DFT results

Formula & Space group & Case & Theory & Remark & Ionization energy [eV] \\
\hline
HgBr2 & P-3m1 & sheet, 4 layers & r²SCAN+D3(BJ) & - & 7.24 \\
TlCu3S2(100) slab & C2/m, monoclinic & film thickness 13.3 Å & PBEsol & - & 4.00 \\
In2GeTe6 & C2/c & (100) surface, 12.4 Å film & vdW-DF2 & - & 5.10 \\
BaZnTiSe4 & - & (100)-oriented film, around 12 Å in thickness, indices relative to the ordered structure's axes & PBEsol & - & 5.81 \\
CaPtH4(100) slab & Immm, orthorhombic & film thickness 11.6 Å & HISS & - & 6.13 \\
BaAuSbSe3(010) slab & P21/m, monoclinic & film thickness 6.1 Å & rev-vdW-DF2 & - & 4.71 \\
cotunnite-type manganese difluoride(010) slab & - & film thickness 10.5 Å & LDA & not the ground state & 5.64 \\
Ca6SeTe5(010) slab & C2/m, monoclinic & film thickness 19.8 Å & PBEsol & - & 4.39 \\
NaLiTe & P4/nmm & (100) surface, 13.4 Å film & WC & - & 4.59 \\
SrNiTeO6 & P312 & (11-20) surface, 7.5 Å film & r²SCAN+rVV10 & doubtful: the cells may be in different spin or electronic states, so their differences needn't come from the stated change & 6.31 \\
RbBS2 & - & (11-20) film, about 8 Å thick, with Na for the outermost Rb & r2SCAN & - & 5.21 \\
Ba2SnGe & Amm2 & (010) surface, 5.2 Å film & LDA & - & 1.20 \\